First-principles data

Within PBEsol, GeSb (Fm-3m) is found to have a density of 6.86 g/cm³ and a states at Fermi level of 0.47 per eV per atom. Within r2SCAN+rVV10, KBiP2Se6 (Pc) is found to have a density of 4.91 g/cm³ and a cohesive energy of 3.16 eV/atom. CsHgScSe3 (Cmcm) was studied in r²SCAN, where its density equals 5.68 g/cm³, its energy above competing phases equals 45 meV/atom and its cohesive energy equals 3.44 eV/atom. BSeBr (Pm) was studied in r2SCAN+rVV10, where its density equals 3.57 g/cm³, its energy above competing phases equals 71 meV/atom and its cohesive energy equals 3.78 eV/atom.